Simulation summary

According to r2SCAN meta-GGA, Sr6PN2F3 (No. 12) has a crystallographic density Dx of 4.09 g cm⁻³.

At the r2SCAN meta-GGA level, MgPt4ZnAl2 (R-3m) (remark: elastically unstable) shows a crystallographic density Dx of 13.2 g cm⁻³.

According to r2SCAN meta-GGA, Ba3Bi2RuO9 (P-3c1) has a crystallographic density Dx of 7.58 g cm⁻³.

According to r2SCAN+U, SrLaCoMnO6 (Cm) has a crystallographic density Dx of 6.32 g cm⁻³.

At the r2SCAN+rVV10 level, C6H8Cl2N2Pd (No. 13) shows a crystallographic density Dx of 2.24 g cm⁻³.

At the r2SCAN meta-GGA level, Sc3Rh4Sn (R-3m) (remark: elastically unstable) shows a crystallographic density Dx of 8.38 g cm⁻³.

At the r2SCAN+rVV10 level, Cs2ThI5Cl (No. 107) shows a crystallographic density Dx of 4.74 g cm⁻³.

At the r2SCAN meta-GGA level, Mg3Si2 (No. 96) (remark: elastically unstable) shows a crystallographic density Dx of 2.29 g cm⁻³.

According to r2SCAN meta-GGA, Y6SbO12 (No. 148) has a crystallographic density Dx of 5.46 g cm⁻³.

At the r2SCAN+rVV10 level, Ta4Ni3S16 (C2/m) shows a crystallographic density Dx of 5.46 g cm⁻³.

At the r2SCAN meta-GGA level, BaSr2Fe2N4 (No. 71) (remark: elastically unstable) shows a crystallographic density Dx of 4.73 g cm⁻³.

According to r2SCAN+rVV10, C33H34BLiN2O6 (No. 1) has a crystallographic density Dx of 1.35 g cm⁻³.

According to r2SCAN+U+rVV10, K3Ti2Br9 (P21) (remark: elastically unstable) has a crystallographic density Dx of 3.59 g cm⁻³.

According to r2SCAN meta-GGA, B2 ZrIr (remark: elastically unstable) has a crystallographic density Dx of 13.2 g cm⁻³.

According to r2SCAN+U, ZnMoF6 (No. 148) has a crystallographic density Dx of 4.35 g cm⁻³.

At the r2SCAN meta-GGA level, NdNi2Sn2 (No. 129) shows a crystallographic density Dx of 8.40 g cm⁻³.

At the r2SCAN meta-GGA level, CeBe13 (No. 226) shows a crystallographic density Dx of 3.12 g cm⁻³. As measured, it has a density of 3.041 g/cm³ (X-ray density).

According to r2SCAN meta-GGA, LaFe12B6 (R-3m) has a crystallographic density Dx of 7.13 g cm⁻³.

At the r2SCAN meta-GGA level, Mg3AlSn2 (No. 65) (remark: elastically unstable) shows a crystallographic density Dx of 4.29 g cm⁻³.

At the r2SCAN meta-GGA level, Sr2BiF8 (No. 71) shows a crystallographic density Dx of 5.81 g cm⁻³.

According to r2SCAN meta-GGA, Sn (I41/amd) (remark: elastically unstable) has a crystallographic density Dx of 6.95 g cm⁻³. Experiment gives Sn (phase not stated) a density of 7.3 g/cm³ (293 K, higher of two allotrope values).

According to r2SCAN meta-GGA, Sr5ZrTi4O15 (R-3m) has a crystallographic density Dx of 5.16 g cm⁻³.

At the r2SCAN meta-GGA level, YCuSnSe3 (Cmcm) shows a crystallographic density Dx of 5.92 g cm⁻³.

At the r2SCAN+rVV10 level, C7H12AgNO3S (No. 5) shows a crystallographic density Dx of 2.00 g cm⁻³.

At the r2SCAN meta-GGA level, La2Ir3AgSb4 (P-4m2) shows a crystallographic density Dx of 10.7 g cm⁻³.

At the r2SCAN+U level, ZnGa2VO6 (No. 15) shows a crystallographic density Dx of 5.12 g cm⁻³.

According to r2SCAN+U, FeBO3 (No. 194) has a crystallographic density Dx of 3.31 g cm⁻³. In experiments on FeBO3 (trigonal, R-3c), the density is 4.28 g/cm³ (298 K, X-ray density).

At the r2SCAN+rVV10 level, C20H22N2O10S2Zn (No. 12) shows a crystallographic density Dx of 1.76 g cm⁻³.

According to r2SCAN+rVV10, Sb4O6I (No. 12) (remark: elastically unstable) has a crystallographic density Dx of 5.84 g cm⁻³.

At the r2SCAN+U level, Ba2GaWO6 (R-3m) shows a crystallographic density Dx of 7.55 g cm⁻³.

According to r2SCAN meta-GGA, UPb3 (No. 221) has a crystallographic density Dx of 12.4 g cm⁻³. As measured, it has a density of 12.93 g/cm³ (L12, X-ray density, X-ray powder diffraction).

At the r2SCAN+U level, Bi17W3O34 (No. 1) shows a crystallographic density Dx of 8.90 g cm⁻³.